Computed values

r²SCAN+U run on orthorhombic MnMo₂O₆ (space group Pnnm) finished: theoretical band gap = 0.1 eV
r2SCAN run on orthorhombic SmTiO₃ (space group Pnma) (remark: 4f levels left out) finished: theoretical direct band gap = 0.13 eV
r2SCAN run on monoclinic ordered SrHf₀.₅Ti₀.₅O₃ (space group P2₁/c) finished: formation enthalpy = -3.5 eV per atom
rev-vdW-DF2 run on monoclinic GaTeSe₅Cl₃ (space group Cm) finished: density ρ = 3.20 g/cm^3
r²SCAN+U run on triclinic CoCr₂O₈ (space group P-1) finished: V/N = 13 A^3/atom
r²SCAN+U+rVV10 run on triclinic FeTiF₈ (space group P-1) finished: density ρ = 3.47 g/cm^3, energy relative to competing phases = 43 meV per atom
r2SCAN run on B2 BaTe finished: net spin moment = 0.0 μ_B/atom
r2SCAN run on orthorhombic LuAuAl₂ (space group Cmcm) finished: net spin moment = 0.0 μ_B/atom
r²SCAN+D4 run on monoclinic YBiBr₆ (space group C2/m) finished: V/N = 36 A^3/atom
r²SCAN+rVV10 run on tetragonal Li₂CuVS₄ (space group P-42m) finished: O₂ mass uptake (step 1) = 4.5 %
r²SCAN+rVV10 run on tetragonal NaBiCu₂O₄ (space group P4/mmm) finished: largest atomic magnetic moment = 0.48 μ_B, μ0M = 0.00 T, energy gain of the FM state over the most stable alternative spin configuration = -40 meV per magnetic atom
PBEsol+DMFT at 600 K run on tetragonal Ni₃MnO₄ (space group I4/mmm), double counting: following, kelvin: 600 finished: magnetic-ion contribution to the states at the poorer edge of the DMFT gap (0 if there is no gap or a wide band sets it) = 0.0 %
r²SCAN+U run on monoclinic AgFe(SO₄)₂ (space group C2/m) finished: formation enthalpy = -1.4 eV per atom
r²SCAN+U run on monoclinic Mg₂Fe₂O₅ (space group P2₁/c) finished: largest atomic magnetic moment = 3.90 μ_B, μ0M = 0.00 T, energy gain of the FM state over the most stable alternative spin configuration = -120 meV per magnetic atom
PBE run on monoclinic Ca₂Os₃B₅ (space group C2) finished: formation enthalpy = -0.4 eV per atom
HSE06 run on trigonal Sr₂Zn₂O(BO₃)₂ (space group P-3) finished: theoretical direct band gap = 4.44 eV
r²SCAN+rVV10 run on monoclinic SrMgTe₂ (space group P2₁/c) finished: V/N = 35 A^3/atom
r2SCAN run on orthorhombic HfZr₅ (space group Pmmm) finished: formation enthalpy = 0.0 eV per atom
DD-r²SCANH with spin-orbit coupling run on rhombohedral RbNbF₆ (space group R-3) finished: theoretical band gap = 11.1 eV
PBE run on hexagonal Be₃Al₂C₃ (space group P6₃mc) finished: V/N = 9 A^3/atom
r2SCAN run on PbFCl-type SrIF finished: electronic dielectric permittivity εel (r2SCAN meta-GGA) = 3.09
r²SCAN+U+rVV10 run on triclinic KVMoCl₆ (space group P1) finished: density ρ = 2.67 g/cm^3
r²SCAN+rVV10 run on RbOs2P2 (space group I4/mmm) finished: formation enthalpy = -0.4 eV per atom
PBE run on monoclinic Na₂CO₂I₂ (space group C2/m) finished: density ρ = 2.30 g/cm^3, energy relative to competing phases = 29 meV per atom, crystal binding energy relative to isolated atoms = 3.98 eV per atom
PBE run on rhombohedral Sr₂Yb₇As₆ (space group R-3) finished: theoretical band gap = 0.0 eV
the free ion's multiplets run on YbFe4Al8 (space group I4/mmm) finished: 300 K effective moment of the f-block ion in the free-ion limit = 4.5 μ_B
PBE run on cubic Y₄NiGa₁₂ (space group Im-3m) finished: density ρ = 6.52 g/cm^3, energy relative to competing phases = -7 meV per atom, crystal binding energy relative to isolated atoms = 3.69 eV per atom, electronic density of states at the Fermi level N(EF) = 0.16 per eV per atom
r²SCAN+rVV10 run on orthorhombic CaHfO₂(OH)₂ (space group Pnc2), ISPIN = 1 finished: density ρ = 5.68 g/cm^3, crystal binding energy relative to isolated atoms = 5.81 eV per atom
PBE run on orthorhombic InAlO₃ (space group Pnma) finished: theoretical band gap = 2.3 eV
r2SCAN run on RbKVO3 (space group Cmcm) finished: V/N = 17 A^3/atom
r2SCAN run on monoclinic Zn₂Si₂BN₅ (space group P2₁) finished: formation enthalpy = -0.9 eV per atom
r²SCAN+rVV10 run on trigonal NiTa₂Se₄ (space group P3m1) finished: formation enthalpy = -0.7 eV per atom